aqueous [VO(SO4)(H2O)4], distorted octahedral, doublet, ligand bound by 1 sulfuryl O; ligand, in any protonation state: sulfate by ωB97M-V/SMD//B3LYP-D4 with no outer waters -> Wiberg bond order from V to the ligand's sulphuryl O 0.49, Wiberg bond index (WBI) of the V–oxo bond 2.11, minimum vanadium–water Wiberg bond index 0.17, max. WBI(V–OH2) 0.37